Computed values

Crystal; Space group; System; Functional; Remark; Change in unrelaxed cleavage energy per Mn atom with respect to the pristine crystal [eV]; Maximum traction under rigid separation (estimated at the r2SCAN peak-traction opening) [GPa]; Relative change in cohesive strength vs. the pure crystal (estimated at the r2SCAN peak-stress separation) [%]
copper (Cu); Fm-3m, no. 225; cleavage fracture on a (111) plane decorated with Mn_Cu substitutional defects, 9.04 Mn atoms/nm² (1 per 2 primitive surface cells), charge-neutral supercell, cleaved between atomic layers 2.06 Å apart; PBEsol on rescaled r2SCAN geometries; not checked against measurements; 0.12; 24.8; 5.2